baddeleyite-type HfO2, W_Hf-Sn_Hf, charge -1, spin 1/2, about C1 symmetry, nucleus: O with 2 Hf at 2.01 to 2.10 Å and 1 Sn at 2.06 Å, 4.61 Å from the atom with the most spin; HSE06 (remark: this charge is never the stable one; may be spin-contaminated); isotropic ¹⁷O hyperfine coupling a 53.0 MHz; axial ¹⁷O hyperfine coupling b (A∥ = a + 2b) 8.30 MHz; quadrupole coupling eQVzz/h of ¹⁷O -2.00 MHz; field-gradient asymmetry η 0.59; net spin on the atom (in its Voronoi cell) -0.051 electrons; net s spin on the atom (in its PAW sphere) -0.006 electrons